First-principles data

formula & system & functional & remark & result \\
\hline
pristine rhodium (111) substrate & F atom (bonded to W, and to Rh of the surface; one of 3 alike) of intact adsorbed WF6, areal coverage of 1.01 per square nanometer & r2SCAN+rVV10 & - & bonded F–W distance 2.04 Å; d(F–Rh_surf) 2.17 Å; height relative to the topmost heavy atom of the surface before adsorption 2.2 Å \\
gaseous tetrafluorooxotungsten (WOF4) & F atom (bonded to W; one of 4 alike), gas phase, single molecule & r2SCAN+rVV10 & - & bonded F–W distance 1.85 Å \\
(101) face of alpha-cristobalite SiO2 carrying 4.9 hydroxyls per square nanometre as single silanols & F atom (in C2H5F4W; bonded to W) of the adsorbed product of the step O-WF5* + BEt3 → O-WEtF4* + BEt2F (earlier: WF6 binds at O-H and loses F as HF), areal coverage of 0.61 per square nanometer & r2SCAN+rVV10 & the product may have lower forms & bonded F–W distance 1.84 Å; height relative to the topmost heavy atom of the surface before adsorption 2.4 Å \\
bare (0001)-oriented β-Si3N4 surface & F atom (in F4W; bonded to W, and to Si of the surface) of reacted WF6 (split into F4W (on N and Si) and 2 × F (on Si)), areal coverage of 0.67 per square nanometer & r2SCAN+rVV10 & the surface is metastable, as it has a lower form; other products may be lower & bonded F–W distance 2.10 Å; d(F–Si_surf) 1.70 Å; height relative to the topmost heavy atom of the surface before adsorption 1.1 Å \\
OH-terminated amorphous InGaZnO4 (6.9 OH nm⁻²) & F atom (bonded to W, and to In of the surface; one of 2 alike) of intact adsorbed WF6, areal coverage of 0.86 per square nanometer & r2SCAN+rVV10 & one small patch, and a learned potential made the glass; the surface is metastable, as it has a lower form; a bond of the surface opens & bonded F–W distance 2.06 Å; d(F–In_surf) 2.20 Å; height relative to the topmost heavy atom of the surface before adsorption 0.2 Å \\
bare Al(111) & F atom (in F5W; bonded to W, and to Al of the surface; one of 2 alike) of reacted WF6 (split into F5W (on Al) and F (on Al)), coverage 0.91 per nm² & r2SCAN+rVV10 & other products may be lower & bonded F–W distance 2.29 Å; d(F–Al_surf) 1.75 Å; height relative to the topmost heavy atom of the surface before adsorption 2.0 Å \\